Calculated properties

Within r2SCAN+rVV10, an S atom (in FS; bonded to F, and to 2 Ti of the surface) of reacted SF4 (split into FS (on Ti) and 3 × F (on Ti)) on clean TiN(100) (coverage 0.86 per nm²) (remark: other products may be lower) is found to have a d(S–F) of 1.66 Å, a distance from S to the nearest surface Ti atom of 2.46 Å, a longest S–Ti bond length to the surface of 2.57 Å and a height above the topmost non-hydrogen atom of the adsorbate-free surface of 1.9 Å.